r2SCAN ΔSCF on HSE06 geometries predicts that an O atom (bonded to 2 Si at 1.59 to 1.66 Å with an angle of 167°; 2.6 Å from the defect's centre; 0.3 Å into the amorphous Si2N2O from the interface) at an O vacancy (charge 0; 0.1 Å into the Si from the interface) in a stack of Si2N2O layer on the (001) surface of silicon (remark: atoms' shifts narrowly missed their lab check; one small model of the interface) has an O 1s BE shift (reference: mean peak position inside the amorphous Si2N2O, defect absent) of 0.08 eV.
PBEsol ΔSCF on r2SCAN+rVV10 geometries gives an O atom (in O3Ru; bonded to Ru, and to Si of the surface; O-Ru 2.01 Å, O-surface Si 1.62 Å) of reacted RuO4 (split into O3Ru (on Co and Si) and O (on Co and Si)) on clean CoSi2(111) surface with Si–Co–Si trilayer termination (surface concentration Γ = 0.91 nm⁻²) (remark: not checked against measurements; other products may be lower) an O 1s binding energy shift relative to O bonded to Ru in gas-phase RuO4 (work function of the adsorbate-free surface added) of -4.68 eV.
HSE06 ΔSCF on r2SCAN+rVV10 geometries predicts that an O atom (in a molecule with no bond to the surface; bonded to H and C; donating an H bond to O) of intact adsorbed 2,2,6,6-tetramethyl-3,5-heptanedione (enol) on (101) surface of α-cristobalite SiO2 bearing 2.4 trimethylsiloxy and 2.4 OH groups per square nanometer (surface concentration Γ = 0.61 nm⁻²) (remark: not checked against measurements; one of several forms of this termination) has a core-level O 1s binding-energy shift (relative to O bonded to H and C in gaseous Hthd) of 0.00 eV.
LAK ΔSCF on r2SCAN geometries predicts that an O atom (neighbours In at 2.09 Å (which has 5 O), In at 2.12 Å (6 O), In at 2.20 Å (5 O), In at 2.39 Å (5 O); 2.7 Å from the defect) at interstitial H (charge -1; as H on metal; nearest metals In at 1.8 Å, In at 2.3 Å, In at 2.4 Å, In at 3.6 Å and In at 3.7 Å) in amorphous indium-zinc oxide (5:1 In:Zn) (remark: not checked against measurements; a learned potential made the glass; usually not the lowest form at this charge; includes a lasting rearrangement of the glass; without the cell's charged background, about 0.2 eV higher per unit of positive charge) has an oxygen 1s core-level binding energy minus its mean value in the film without defects of 0.38 eV.
PBEsol ΔSCF on r2SCAN geometries gives an O atom (bonded to 1 Mg at 2.05 Å and 3 Hf at 2.11 to 2.19 Å; bonded to the added Mg; 4.3 Å into the monoclinic HfO2(010) from the electrode's outer plane) at Mg on Hf's site (3.2 Å into the monoclinic HfO2(010) from the electrode's outer plane) in a stack of monoclinic HfO2(010) between TiN(001) electrodes (remark: atoms' shifts narrowly missed their lab check; one small model of the interface; the stack has a lower, rebuilt form) a defect-induced shift in the O 1s binding energy of the same atom of -0.26 eV, an O 1s core-level shift in the initial-state approximation, with respect to the same atom in the absence of the defect of -0.42 eV and an O 1s chemical shift due to final-state effects, relative to the same atom in the defect-free system of 0.16 eV.
HSE06 ΔSCF predicts that an O atom (bonded to 2 Si at 1.71 to 1.72 Å and 1 Hf at 2.32 Å; 6.2 Å from the defect's centre; 1.4 Å into the amorphous SiO2 from the interface) at interstitial H (charge +1; 1.3 Å into the amorphous HfO2 from the interface) in a stack of amorphous HfO2/amorphous SiO2 heterostructure (remark: atoms' shifts narrowly missed their lab check; one small model of the interface; includes a wider rearrangement of the stack; includes this model's interface dipole) has an O 1s BE shift (reference: mean peak position inside the amorphous HfO2, defect absent) of 2.46 eV.
PBEsol ΔSCF on HSE06 geometries gives an O atom (bonded to 1 H at 0.97 Å, 1 Si at 1.70 Å and 1 Zr at 2.22 Å; bonded to the added H; 2.3 Å into the amorphous SiO2 from the SiO2/Hf0.5Zr0.5O2 interface nearest the channel's lower face) at interstitial H (charge +1; 2.8 Å into the amorphous SiO2 from the SiO2/Hf0.5Zr0.5O2 interface nearest the channel's lower face) in a stack of Si(001)/SiO2/Hf0.5Zr0.5O2 stack (remark: atoms' shifts narrowly missed their lab check; one small model of the interface; a final state kept from drawing electrons into an empty level) a defect-induced shift in the O 1s binding energy of the same atom of 2.74 eV, an O 1s core-level shift in the initial-state approximation, with respect to the same atom in the absence of the defect of 2.02 eV and an O 1s chemical shift due to final-state effects, relative to the same atom in the defect-free system of 0.72 eV.
HSE06 ΔSCF on r2SCAN geometries predicts that an O atom (neighbours Ga at 1.83 Å (which has 4 O), In at 2.06 Å (5 O), In at 2.25 Å (6 O); H at 2.07 Å; 2.07 Å from the defect) at an O vacancy holding one H (charge -1; as H on metal; the missing O was bonded to 2 In and 2 Ga; nearest metals Ga at 1.6 Å, Ga at 1.7 Å, In at 2.5 Å, In at 2.9 Å and In at 3.5 Å) in amorphous InGaZnO_x (In/Ga/Zn molar ratio 3/2/1) (remark: not checked against measurements; a learned potential made the glass; metals trap two of the electrons, and in HSE06 such forms are almost never as stable as charge +1; includes a lasting rearrangement of the glass; without the cell's charged background, about 0.2 eV higher per unit of positive charge) has an oxygen 1s core-level binding energy minus its mean value in the film without defects of 0.06 eV.
PBEsol ΔSCF on HSE06 geometries predicts that an O atom (bonded to 3 Al at 1.79 to 1.82 Å; 2.4 Å from the defect's centre; 5.0 Å into the amorphous Al2O3 from the interface) at an O vacancy (charge +2; 4.2 Å into the amorphous Al2O3 from the interface) in a stack of amorphous Al2O3/amorphous In3GaZn2O8 heterostructure (remark: atoms' shifts narrowly missed their lab check; one small model of the interface; includes a wider rearrangement of the stack; an unsure alignment) has an O 1s BE shift (reference: mean peak position inside the amorphous Al2O3, defect absent) of 0.98 eV, an initial-state part of ΔE_B(O 1s) w.r.t. the mean E_B of interior sites in amorphous Al2O3 with the defect absent of 0.91 eV and an O 1s CLS, screening part (ref. mean line inside defect-free a-Al2O3) of 0.07 eV.
r2SCAN ΔSCF gives an O atom (neighbours Zn at 1.94 Å (which has 3 O), Zn at 1.97 Å (4 O), Zn at 2.04 Å (4 O), In at 2.14 Å (5 O); 2.63 Å from the defect) at interstitial H (charge -1; as H on metal; nearest metals Zn at 1.6 Å, Zn at 1.6 Å, Zn at 2.6 Å, Zn at 2.7 Å and Zn at 2.9 Å) in amorphous indium-zinc oxide (1:5 In:Zn) (remark: not checked against measurements; a learned potential made the glass; the structure isn't a minimum in HSE06; usually not the lowest form at this charge; includes a lasting rearrangement of the glass; without the cell's charged background, about 0.2 eV higher per unit of positive charge) an oxygen 1s core-level binding energy minus its mean value in the film without defects of -0.03 eV.
r2SCAN ΔSCF gives an O atom (neighbours Zn at 1.96 Å (which has 4 O), Ga at 1.99 Å (5 O), Zn at 2.03 Å (4 O), Zn at 2.06 Å (4 O); 3.7 Å from the defect) at interstitial H (charge -1; as H on metal; nearest metals Zn at 1.7 Å, Zn at 1.7 Å, Zn at 2.6 Å, Zn at 2.7 Å and Zn at 3.0 Å) in amorphous InGaZnO_x (In/Ga/Zn molar ratio 2/1/3) (remark: not checked against measurements; a learned potential made the glass; usually not the lowest form at this charge; includes a lasting rearrangement of the glass; without the cell's charged background, about 0.2 eV higher per unit of positive charge) an oxygen 1s core-level binding energy minus its mean value in the film without defects of -0.07 eV.
LAK ΔSCF on r2SCAN geometries gives an O atom (neighbours Zn at 1.93 Å (which has 4 O), Zn at 1.94 Å (4 O), Zn at 1.96 Å (4 O), Zn at 2.05 Å (5 O); 2.56 Å from the defect) at an O vacancy (charge 0; the missing O was bonded to 1 Ga and 3 Zn; nearest metals Ga at 1.4 Å, Zn at 1.6 Å, Zn at 2.2 Å, Zn at 2.3 Å and Zn at 3.2 Å) in amorphous gallium-zinc oxide (1:2 Ga:Zn) (remark: not checked against measurements; a learned potential made the glass) an oxygen 1s core-level binding energy minus its mean value in the film without defects of -0.36 eV.